Calculated properties

r2SCAN+U run on Fe₃MgGe₂O₈ (R-3m) finished: bulk modulus = 184 GPa
DFT-PBEsol run on Hg₄Hf₆C₅ (P-3m1) finished: net moment = 0.00 μB/atom
DFT-r2SCAN run on Ti₂KSi₄O₁₂ (C2/m) finished: density = 3.07 g/cm³, energy above competing phases = 10 meV/atom, cohesive energy = 6.35 eV/atom
DFT-r2SCAN run on WTi₄Ge₃ (I4/mcm), (411) surface finished: surface energy = 2.08 J/m2
DFT-r2SCAN run on Rb2K3Re5O20 (I-4) finished: bulk modulus = 24 GPa
DFT-PBEsol run on NbSb₃O₈ (P-1) finished: net moment = 0.00 μB/atom
DFT-r2SCAN run on Pa₂GeO₆ (Cm) finished: net moment = 0.00 μB/atom
DFT-r2SCAN run on TlBaBi2Nb3O12 (R32), (0001) surface finished: ionization energy = 5.11 eV
DFT-HSE06 run on MoCu₂Te₄ (I-42m) finished: computed least direct gap = 0.99 eV, computed band gap with spin-orbit coupling = 0.70 eV
DFT-r2SCAN run on Al₂GaAgC (R-3m), (01-15) surface finished: work function = 4.01 eV
a hydrogen-like model (on r2SCAN+rVV10's band mass) run on ordered RuSe₁.₅S₀.₅ (P2₁), hydrogen interstitial (remark: a hydrogen-like estimate) finished: defect's donor level, below the conduction-band bottom = 0.01 eV, defect's deepest level, from the nearer band edge = 0.01 eV
DFT-r2SCAN run on Hf8Zr8C12F9 (P-3m1) finished: shear modulus = 83 GPa, Young's modulus = 208 GPa
DFT-r2SCAN run on HfPbO₃ (R3c) finished: bulk modulus = 95 GPa; vs measured: HfPbO3 (orthorhombic perovskite, Pbam): bulk modulus = 142 GPa
DFT-r2SCAN run on SnSr₂Se₃ (C2/c) finished: volume = 29.9 Å³/atom
RPBE run on ZnCu₄PdSb (P4/nmm), (001) surface, slab: large finished: adsorption energy of S by RPBE = 0.49 eV
DFT-PBEsol run on Nb₂TaO₃ (P4/mmm) finished: energy of formation = -2.11 eV/atom
HSEsol run on Bi₇Ag₈TlCs₁₆Br₄₈ (Fm-3m) finished: computed band gap = 1.38 eV
DFT-r2SCAN run on NaAg2Y3F12 (P3) finished: energy of formation = -3.60 eV/atom
r2SCAN0 run on PtSi₂₃O₄₈ (Cmmm) finished: density = 4.79 g/cm³, energy above competing phases = 145 meV/atom
DFT-r2SCAN run on Al₃La (P6₃/mmc), (20-21) surface (remark: perhaps lowered by a distortion) finished: surface energy = 1.06 J/m2
r2SCAN+rVV10 run on Ba₂Sr₂O₇ (P4/mmm) finished: net moment = 0.00 μB/atom
r2SCAN+U run on TaCr₇Al₇HgSb₈O₄₈ (C2) finished: bulk modulus = 225 GPa
DFT-r2SCAN run on Ag5CuV2O8 (P1), (10-4) surface (remark: may be polar) finished: surface energy = 0.54 J/m2
DFT-r2SCAN run on Ti12Tl5C8 (P-6m2) finished: bulk modulus = 149 GPa